Formula; Symmetry; Functional; Result
Cs6PdSb2; R-3m; r²SCAN+rVV10; "first-neighbor distance r(Pd–Sb) 2.69 Å; first-neighbor distance r(Cs–Sb) 3.70 Å; first-neighbor distance r(Cs–Pd) 3.79 Å"
AgInGa2Br8; P-3; r²SCAN+rVV10; "first-neighbor distance r(Ga–Br) 2.33 Å; first-neighbor distance r(Ag–Br) 2.83 Å; first-neighbor distance r(In–Br) 3.78 Å"
Pd5PtBi2; Pbam; r²SCAN; "first-neighbor distance r(Pd–Bi) 2.89 Å; first-neighbor distance r(Pd–Pt) 2.89 Å"
CeThNi2Ge2; P-3m1; r²SCAN; "first-neighbor distance r(Ni–Ge) 2.42 Å; first-neighbor distance r(Ce–Ge) 3.07 Å; first-neighbor distance r(Th–Ni) 3.09 Å"
Fr2TiF6; P-3m1; r²SCAN+U; "first-neighbor distance r(Ti–F) 1.88 Å; first-neighbor distance r(Fr–F) 3.22 Å"
IrPtSn2; Pmma; r²SCAN; "first-neighbor distance r(Ir–Sn) 2.68 Å; first-neighbor distance r(Pt–Sn) 2.75 Å"
ZnTe2O5; Pbcn; r²SCAN; "first-neighbor distance r(Te–O) 1.87 Å; first-neighbor distance r(Zn–O) 2.08 Å"
SrPd4Si4; I4/m; r²SCAN; "first-neighbor distance r(Pd–Si) 2.43 Å; first-neighbor distance r(Sr–Pd) 3.20 Å"
Fr2PtH2; I4/mmm; r²SCAN+rVV10; "first-neighbor distance r(Pt–H) 1.66 Å; first-neighbor distance r(Fr–H) 3.15 Å"
Co3NiPt12; P4/mmm; r²SCAN; "first-neighbor distance r(Co–Pt) 2.72 Å; first-neighbor distance r(Ni–Pt) 2.73 Å; closest Pt–Pt contact distance 2.73 Å"
GaRuF6; R-3; r²SCAN; "first-neighbor distance r(Ga–F) 1.89 Å; first-neighbor distance r(Ru–F) 2.00 Å"
K4In3RuO8; R-3m; r²SCAN; "first-neighbor distance r(Ru–O) 2.13 Å; first-neighbor distance r(In–O) 2.21 Å; first-neighbor distance r(K–O) 2.67 Å"
C12H10N2; Pc; r²SCAN+rVV10; "first-neighbor distance r(C–H) 1.08 Å; first-neighbor distance r(C–N) 1.33 Å; closest C–C contact distance 1.35 Å"
Ca3MgSc3Te8; R-3m; r²SCAN+rVV10; "first-neighbor distance r(Sc–Te) 2.94 Å; first-neighbor distance r(Mg–Te) 2.99 Å; first-neighbor distance r(Ca–Te) 3.11 Å"
Tl2Ag2HgF6; C2/m; r²SCAN; "first-neighbor distance r(Ag–F) 2.22 Å; first-neighbor distance r(Hg–F) 2.30 Å; first-neighbor distance r(Tl–F) 2.55 Å"
C6H15N3O10P2; P2_1; r²SCAN+rVV10; "first-neighbor distance r(H–O) 1.00 Å; first-neighbor distance r(H–N) 1.02 Å; first-neighbor distance r(C–H) 1.08 Å; first-neighbor distance r(C–O) 1.24 Å; closest C–C contact distance 1.36 Å; first-neighbor distance r(P–O) 1.50 Å"
Mg2(Se2O5)(SeO3); P-1; r²SCAN; "first-neighbor distance r(Se–O) 1.64 Å; first-neighbor distance r(Mg–O) 2.04 Å"
Sc2Cu2Zn; P4/mbm; r²SCAN; "closest Cu–Cu contact distance 2.47 Å; first-neighbor distance r(Sc–Cu) 2.63 Å; first-neighbor distance r(Cu–Zn) 2.76 Å"
Zr2Ru3Al; P4/mmm; r²SCAN; "first-neighbor distance r(Ru–Al) 2.68 Å; first-neighbor distance r(Zr–Ru) 2.76 Å"
Pt4Ag2Au5; P-1; r²SCAN; "closest Pt–Pt contact distance 2.72 Å; first-neighbor distance r(Pt–Au) 2.81 Å; closest Au–Au contact distance 2.82 Å; first-neighbor distance r(Ag–Au) 2.83 Å"
Ba3RuO6; C2/m; r²SCAN; "first-neighbor distance r(Ru–O) 1.91 Å; first-neighbor distance r(Ba–O) 2.56 Å"
Na2Pu2O7; C2/m; r²SCAN; "first-neighbor distance r(Pu–O) 1.82 Å; first-neighbor distance r(Na–O) 2.29 Å"
MgNi4Rh; F-43m; r²SCAN; "closest Ni–Ni contact distance 2.34 Å; first-neighbor distance r(Mg–Ni) 2.75 Å; first-neighbor distance r(Ni–Rh) 2.75 Å"
Ca3InSn2; P4/mmm; r²SCAN; "first-neighbor distance r(Ca–Sn) 3.29 Å; first-neighbor distance r(Ca–In) 3.32 Å"
CsTlCuF6; Imma; r²SCAN; "first-neighbor distance r(Cu–F) 1.86 Å; first-neighbor distance r(Tl–F) 2.15 Å; first-neighbor distance r(Cs–F) 3.26 Å"
Ti3ZnN; P6_3/mmc; r²SCAN; "first-neighbor distance r(Ti–N) 2.05 Å; first-neighbor distance r(Ti–Zn) 2.84 Å"
Ag3Pt3Te8; R-3m; r²SCAN+rVV10; "first-neighbor distance r(Pt–Te) 2.70 Å; first-neighbor distance r(Ag–Te) 2.72 Å"
Na5CoO2Te; P4/mmm; r²SCAN; "first-neighbor distance r(Co–O) 1.74 Å; first-neighbor distance r(Na–O) 2.34 Å; first-neighbor distance r(Na–Te) 3.22 Å"
Y2Mg2Cu3; C2/m; r²SCAN; "closest Cu–Cu contact distance 2.39 Å; first-neighbor distance r(Mg–Cu) 2.58 Å; first-neighbor distance r(Y–Cu) 2.72 Å"
K4Sr2SiP4; Cc; r²SCAN+rVV10; "first-neighbor distance r(Si–P) 2.28 Å; first-neighbor distance r(Sr–P) 3.06 Å; first-neighbor distance r(K–P) 3.14 Å"
Ti2FeNi; P4/mmm; r²SCAN; "first-neighbor distance r(Ti–Fe) 2.59 Å; first-neighbor distance r(Ti–Ni) 2.59 Å"
Tl2Hg3S4; C2/c; r²SCAN+rVV10; "first-neighbor distance r(Hg–S) 2.36 Å; first-neighbor distance r(Tl–S) 2.94 Å"